First-principles data

Calculations on I-42d ZnGeAs2(101) on I-42d ZnGeP2(101), fit 2 with r²SCAN+rVV10 yield a dipole at the interface of -0.38 eV.
Calculations on Im-3m Mo(110) on Pn-3m Cu2O(110) with r²SCAN+rVV10 yield an interfacial dipole energy of 0.78 eV.
With r²SCAN+rVV10, we obtain for a BiTeBr/PtSe₂ van der Waals heterostructure an interface dipole potential step of -0.002 eV.
Calculations on GeH on HfSe2 with r²SCAN+rVV10 (remark: unreliable, as it has next to no gap) yield an interface dipole potential step of -0.047 eV.
With r²SCAN+rVV10, we obtain for F4̄3m BAs(111)B/P6̄m2 InSe(0001) an interfacial dipole energy of 0.42 eV.
With r²SCAN+rVV10, we obtain for P6₃/mmc AgCoO₂(0001)/Pbca HfO₂(011) an interfacial dipole energy of 1.59 eV.
With r²SCAN+rVV10, we obtain for P4̄2₁c Pd₄S(110)/Cmc2₁ Si₂N₂O(100) an interfacial dipole energy of -0.83 eV.
With r²SCAN+rVV10, we obtain for Pbcn Rh₂S₃(100)/Imma Zn₂SnO₄(001) [spinel (100)] an interfacial dipole energy of 0.47 eV.
With r²SCAN+rVV10, we obtain for I4̄2d ZnSnP₂(101)/I4̄2d CuInS₂(101), fit 2 a dipole at the interface of -0.28 eV.
Calculations on R3m Sb₂TeSe₂(0001)/C2/m As₂Te₃(001) with r²SCAN+rVV10 yield an interfacial dipole energy of -0.18 eV.
Calculations on PdS2 on HfS2 with r²SCAN+rVV10 yield an interface dipole potential step of -0.059 eV.
With r²SCAN+rVV10, we obtain for P6₃/mmc InSe(0001)/R3m Sb₂TeSe₂(0001) an interfacial dipole energy of 0.20 eV.
With r²SCAN+rVV10, we obtain for Fd3̄m HfMo₂(110)/Pbca HfO₂(010) an interfacial dipole energy of -0.22 eV.
With r²SCAN+rVV10, we obtain for I4₁md NbAs(001)/Aea2 Si₂CN₄(100) an interfacial dipole energy of -0.48 eV.
With r²SCAN+rVV10, we obtain for P4₃2₁2 Y₂Ge₂O₇(100)/C2/c Y₂SiO₅(101̄) an interfacial dipole energy of 0.03 eV.
With r²SCAN+rVV10, we obtain for F4̄3m GaSb(100)/P4̄m2 AlInAs₂(001) [zincblende (100)], fit 4 a dipole at the interface of -0.21 eV.
With r²SCAN+rVV10, we obtain for Fd3̄m C(100)/P6₃mc CdS(101̄0) an interfacial dipole energy of -0.04 eV.
With r²SCAN+rVV10, we obtain for P6̄m2 WN(101̄2)/P4₂/nmc ZrO₂(001) an interfacial dipole energy of 0.50 eV.
With r²SCAN+rVV10, we obtain for a SiH/Bi₂Se₃ van der Waals heterostructure (remark: unreliable, as it has next to no gap) an interface dipole potential step of -0.044 eV.
Calculations on Fm-3m NdTe(100) on P41212 SiO2(001) with r²SCAN+rVV10 yield an interfacial dipole energy of -0.23 eV.
With r²SCAN+rVV10, we obtain for P2₁/m In₆S₇(001)/Pnma MgB₄(100) an interfacial dipole energy of 1.49 eV.
With r²SCAN+rVV10, we obtain for a Bi₂Se₃/SnSe₂ van der Waals heterostructure an interface dipole potential step of 0.006 eV.
Calculations on R32 Ni3S2(10-11) on Cm B4C(010) with r²SCAN+rVV10 yield an interfacial dipole energy of -0.33 eV.
With r²SCAN+rVV10, we obtain for Fd3̄m Ge(110)/Fd3̄m Si(110), fit 3 a dipole at the interface of -0.08 eV.